Compound & System & Functional & Remark & min. Mn-Ni interatomic distance, d_min [angstrom] & min. Mn-Al interatomic distance, d_min [angstrom] & Bader charge of the Mn solute [e] & GB expansion along the plane normal, referenced to the clean GB [angstrom] & Mn solute magnetic moment [μB] \\
\hline
manganese replacing aluminum at a Σ9 (221)/[1-10] symmetrical tilt grain boundary in NiAl with the CsCl structure & areal solute density 1.35 atoms/nm² & r2SCAN & a lower structure may exist & 2.46 & 2.64 & 0.53 & -0.02 & 3.68 \\